{"compound": "BiAs3Sb4Se6Te6", "space_group": "Pm", "method": "RPBE+D3", "remark": "doubtful: it includes the strain energy of another functional's geometry", "ΔH_f [eV atom⁻¹]": -0.14}
{"compound": "ordered InAs0.75P0.25", "space_group": "P-43m", "method": "DFT-r2SCAN", "remark": "doubtful", "Debye characteristic temperature from elastic data [K]": 260.4}
{"compound": "CdSnTe3", "space_group": "R3m", "system": "(11-20) face, t_film = 8.7 Å", "method": "DFT (LDA)", "remark": "doubtful: it includes the strain energy of another functional's geometry", "surface energy [J/m²]": 0.33}
{"compound": "GeSi5N8", "space_group": "I-4", "method": "PBE0@PBE", "theoretical widest gap in the density of states around E_F [eV]": 5.891, "theoretical gap between the highest occupied and lowest unoccupied levels [eV]": 5.891}
{"compound": "yttrium orthoaluminate (YAlO3)", "space_group": "R-3c", "system": "Cd replacing Al, site fraction 1/8", "method": "DFT-PBE", "energy of substitution [eV]": 8.47}
{"compound": "LiCd", "system": "(111)-oriented film, thickness of about 8 Å, with substitution of the outermost Cd by In", "method": "DFT-PBEsol", "DOS within ~0.2 eV of E_F [states/eV per atom]": 0.434}
{"compound": "rubidium hexafluoroarsenate (RbAsF6)", "space_group": "R-3", "system": "(11-20) face, t_film = 3.8 Å", "method": "PBEsol+D3(BJ)", "valence band maximum below the vacuum level [eV]": 9.15}
{"compound": "ordered Hf0.8Ti0.2C", "space_group": "R-3m", "system": "B replacing C (site 3 of 3), 5% B doping", "method": "DFT-r2SCAN", "DOS within ~0.4 eV of E_F [states/eV per atom]": 0.152}
{"compound": "Li16Nb2N8O", "space_group": "R-3", "system": "neutral F interstitial, 27-atom cell", "method": "DFT (LDA)", "total spin moment m_s of the cell [Bohr magnetons]": 1, "largest local spin magnetic moment μ_spin [Bohr magnetons]": 0.128}
{"compound": "MoNi", "space_group": "P4/mmm", "system": "W substituting for Mo, under +1.6% of biaxial strain in the (001) plane, 25% W", "method": "DFT-r2SCAN", "DOS within ~0.4 eV of E_F [states/eV per atom]": 0.941}
{"compound": "ZrLi", "space_group": "P4/nmm", "system": "(100) face, t_film = 4.5 Å", "method": "DFT-PBEsol", "average distance from each atom to its closest neighbor [Å]": 2.952, "slab thickness between the outermost nuclei [Å]": 3.058, "minimum interatomic distance [Å]": 2.879}
{"compound": "ordered W0.5Mo0.5O2", "space_group": "Cm", "system": "free-standing 2D crystal, 2-layer", "method": "DFT-PBE", "electron affinity (EA) [eV]": 5.41}